First-principles data

| Compound | Symmetry | Theory | Remark | Result | experiment |
|---|---|---|---|---|---|
| AlB2-type HfB2 | P6/mmm | r²SCAN+SOC | doubtful: it includes the strain energy of another functional's geometry | enthalpy of formation -1.07 eV per atom | formation enthalpy -334.7 kJ/mol (hexagonal, 298 K) |
| Pb3CdSSe3 | Cm | DFT (PBEsol) | - | bulk elastic modulus 57 GPa | - |